Calculated properties

Formula  Symmetry  Case  Functional  Remark  Result
amorphous oxide with a metal composition of In:Ga:Zn = 4:1:1  -  Ga atom (neighbours O at 1.87, 1.90, 1.92 and 2.01 Å; H at 1.78 Å; nearest metal Ga at 3.13 Å; 1.78 Å from the defect) at an O vacancy with one H 4.2 Å away (charge -1; as H on metal; the missing O was bonded to 1 In and 2 Ga; the metals nearest to the vacant site are Zn at 1.7 Å, In at 1.8 Å, In at 2.3 Å, In at 2.4 Å and Ga at 3.5 Å)  LAK on r2SCAN geometries  such values missed their lab check; a learned potential made the glass; metals trap two of the electrons, and in HSE06 such forms are almost never as stable as charge +1  ⁷¹Ga quadrupolar coupling constant C_Q 9.2 MHz; quadrupolar asymmetry 0.52
Ti3SiC2  P6_3/mmc  Ta diffusing by the vacancy mechanism, starting from Ta on Si's site and a vacancy of Si, whose lowest pair has Ta moved to Ti's site  r²SCAN  -  QTAIM (Bader) net atomic charge of Ta at the saddle point -0.56 e; transition-state tantalum magnetic moment 0 μB; relaxation volume ΔV_rel at the transition state 4.7 Å³; closest Ta-Ti contact in the saddle-point configuration 2.51 angstrom; closest Ta-Si contact in the saddle-point configuration 2.57 angstrom; closest Ta-C contact in the saddle-point configuration 3.25 angstrom
amorphous indium gallium oxide with an atomic In:Ga ratio of 1:2  -  Ga atom (with a share of the trapped electrons; neighbours O at 1.90, 1.91 and 1.95 Å; nearest metal In at 2.69 Å; 1.46 Å from the defect) at an O vacancy holding one H (charge -1; as H on metal; the missing O was bonded to 1 In and 2 Ga; nearest metals Ga at 1.5 Å, In at 1.6 Å, Ga at 2.3 Å, Ga at 3.3 Å and In at 3.4 Å)  LAK ΔSCF on r2SCAN geometries  not checked against measurements; a learned potential made the glass; metals trap two of the electrons, and in HSE06 such forms are almost never as stable as charge +1; without the cell's charged background, about 0.2 eV higher per unit of positive charge  Ga 2p BE shift vs. mean Ga BE of the defect-free film -0.65 eV
amorphous gallium zinc oxide with an atomic Ga:Zn ratio of 2:1  -  Zn atom (bonded to 4 O; 3.27 Å from the defect) at an O vacancy (charge +2; the missing O was bonded to 2 Ga and 1 Zn; nearest metals Zn at 2.4 Å, Ga at 2.5 Å, Ga at 2.8 Å, Ga at 2.9 Å and Zn at 3.3 Å)  LAK on r2SCAN geometries  such values missed their lab check; a learned potential made the glass  QCC C_Q for Zn-67 22.5 MHz
amorphous gallium zinc oxide with an atomic Ga:Zn ratio of 1:1  -  Ga atom (with a share of the trapped electrons; neighbours O at 1.88, 1.91 and 1.92 Å; nearest metal Ga at 2.54 Å; 1.66 Å from the defect) at an O vacancy (charge 0; the missing O was bonded to 2 Ga and 1 Zn; nearest metals Ga at 1.5 Å, Ga at 1.7 Å, Zn at 2.5 Å, Ga at 3.5 Å and Ga at 3.8 Å)  HSE06 ΔSCF on r2SCAN geometries  not checked against measurements; a learned potential made the glass  Ga 2p BE shift vs. mean Ga BE of the defect-free film 0.00 eV
amorphous SiO2 surface with a coverage of 4.1 OH/nm²  -  etch step (*O)3SiF + HCl(g) + NH3(g) → (*O)2SiClF + *OH + NH3(g) (HCl breaking the Si-O back bond, with NH3 as the proton's relay), at the Si that starts bonded to F at 1.58, O at 1.60, O at 1.61 and O at 1.63 Å, whose 1.63 Å bond breaks, 1.45 nm² cell  HSE06-D3(BJ)//r2SCAN+rVV10  not checked against measurements; one patch of a glass that a learned potential made; one site of one small amorphous model; the reference surface relaxed to a lower form; the surface is metastable, as it has a lower form  energy of the separated products relative to the separated reactants -0.73 eV; energy of reaction for the most favourable site examined, with reactants and products at infinite separation -0.79 eV; adsorbed product complex energy with respect to the isolated reactants -1.69 eV; desorption energy of the gas-phase product 0.96 eV
the transition state of the gas-phase ligand exchange SiH2I2 + Al(N(CH3)2)3 → SiH2IN(CH3)2 + Al(N(CH3)2)2I  -  singlet path  ωB97X-D3(BJ)  -  length of the forming Al–I bond 2.91 angstrom; forming-bond Al-I Mayer BO 0.33
gaseous AlMePh  -  name: methyl(phenyl)aluminium  G0W0@ωB97X-D3(BJ)//ωB97X-D3(BJ)  not checked against measurements  vertical ionization energy from occupied level 1 (counted from the HOMO, degenerate levels as one) 7.4 eV; vertical ionization energy from occupied level 2 (counted from the HOMO, degenerate levels as one) 9.2 eV; vertical ionization energy from occupied level 3 (counted from the HOMO, degenerate levels as one) 9.8 eV; vertical ionization energy from occupied level 4 (counted from the HOMO, degenerate levels as one) 10.2 eV; vertical ionization energy from occupied level 5 (counted from the HOMO, degenerate levels as one) 12.0 eV; vertical ionization energy from occupied level 6 (counted from the HOMO, degenerate levels as one) 12.1 eV
O diffusion along the Σ5 (001) twist grain boundary in bcc Mo  -  -  r²SCAN  this method missed its lab check; the path in the bulk is nearly flat, and its top is unsure  change in diffusion activation energy from bulk to boundary (direction of lowest activation energy) 1.03 eV; activation enthalpy of s·δ·Dgb relative to volume diffusion, lowest-energy direction -1.67 eV
second transition state in the aqueous cleavage of the Si-O bond of Si(OH)3-OB(OH)3⁻ (a cluster model of borosilicate glass) by HF2⁻ with NH4⁺  -  3 further explicit waters, etchant at 1 mol/L, its parts already together, associative path; at this point: H transfer  B3LYP-D4/C-PCM  -  d(Si–O) for the bond to the leaving group 1.763 angstrom; absolute value of the imaginary frequency 388 cm⁻¹
Si hopping along the Cu/TiN coincidence interface (Cu(111) ∥ TiN(111), N-terminated)  -  matched at 4:3 surface cells, rotated by 30°, TiN strained by -2.4% and -2.4%  r²SCAN  this method missed its lab check; an idealized interface  substitutional silicon energy relative to the most stable silicon state there 0.00 eV; relative energy of the substitutional Si–vacancy pair on Cu sites, referenced to the most stable Si state there 0.21 eV
amorphous indium zinc oxide with an atomic In:Zn ratio of 1:1  -  Zn atom (bonded to 4 O at 1.91 to 2.21 Å), defect-free, quenched sample 5  LAK on r2SCAN geometries  such values missed their lab check; a learned potential made the glass  QCC C_Q for Zn-67 37.2 MHz
GaN(0001) with NH2 on three of every four top Ga atoms and NH3 on the fourth, with adsorbed SiHCl3  -  coverage 0.95 per nm², intact  r2SCAN+rVV10  the slab has an unscreened polarization field  Bader charge on the adsorbate (net, positive for electron loss) 0.00 e; change in vacuum level on adsorption -0.31 eV
Al2SiO5 (amorphous)  -  reaction Al-O + NH3 → Al-NH2 + H-O of one molecule with one Al-O bond, at one 1.72 Å bond picked for a low transition state and for a low product, with the attacked Al bonded to 4 O, and the leaving O to 2 Al at an angle of 169° to the bond  r2SCAN+rVV10  a learned potential made the glass; other bonds change too  ΔE_ZPE (free gas + empty glass → pre-reactive complex) 0.15 eV
bare TiN(100) surface  -  one impact of a neutral 50 eV Ar atom, incident at 30° from the normal, on a line that passes 0.06 Å from N at the top and 1.98 Å from Ti 0.2 Å below the top, slab at 0 K, at the moment of the greatest force on the projectile  r²SCAN  not checked against measurements; one trajectory, not a mean  potential energy with respect to the substrate at rest and the projectile at infinite separation 18.48 eV
wurtzite-structure ZnO with 4.17% cation-site occupancy by germanium and 4.17% charge-compensating metal-site vacancies  -  stress-free, one quasi-random Zn44Ge2O48 cell, lowest unconstrained path found for polarization reversal in 48 formula units  HSE06 on r2SCAN+rVV10 geometries  -  calculated energy band gap (at the transition state) 2.43 eV